Simulation summary

Crystal; Space group; System; Method; Remark; Result
monoclinic HfZr₅N₅ (1 0 0) surface; #12; film thickness 4.8 Å; DFT (PBEsol); -; γ_surf 3.15 J m-2
rhombohedral SrHfP₂; #160; -; DFT (PBEsol); -; calculated VBM–CBM gap 0.00 eV
Ag4Al; I4/m; -; DFT (PBEsol); -; N(E) within ~0.2 eV of E_F 0.283 states/eV per atom
L12 Pt₃Sn; #221; Y_Sn, on 1 of 8 sublattice sites; hybrid DFT (HSE06); -; substitutional energy -2.31 eV
CaGaAl2; -; (001) film, about 11 Å thick (on the ordered crystal's own axes); DFT (PBEsol); -; "lattice parameter along the a axis 4.106 angstrom; lattice parameter b 7.362 angstrom; average nearest-neighbor distance 2.668 angstrom; vertical distance between the top and bottom atoms 9.483 angstrom"
hexagonal Sc₄GaAlN₂ (11-20) surface; #187; film thickness 6.4 Å; r2SCAN+SOC; doubtful: it includes the strain energy of another functional's geometry; γ_surf 1.53 J m-2
tetragonal YB₂C₂ (1 0 1) surface; #140; film thickness 8.5 Å; r2SCAN+D3(BJ); -; γ_surf 1.98 J m-2
monoclinic Ti₃Zr₂C₂N₃; #12; -; DFT (r2SCAN); -; N(E) within ~0.2 eV of E_F 0.320 states/eV per atom
rhombohedral Ag₆TeO₆ (silver orthotellurate); #148; (11-20)-oriented surface, film thickness 10.3 Å; hybrid DFT (HSE06); -; calculated VBM–CBM gap 1.37 eV
monoclinic Sc₂Zr₂Fe₂Si₃Ge; #8; -; DFT (r2SCAN); -; "average distance from Ge to its 3 nearest neighbors 2.316 angstrom; average distance from Si to its 3 nearest neighbors 2.425 angstrom"
tetragonal Rh₂CuAl; #123; -; BEEF-vdW; -; N(E) within ~0.4 eV of E_F 0.839 states/eV per atom
orthorhombic AuInTe₂; #49; atomically thin sheet, 1 monolayer; GW (G₀W₀@r2SCAN); -; calculated VBM–CBM gap 3.42 eV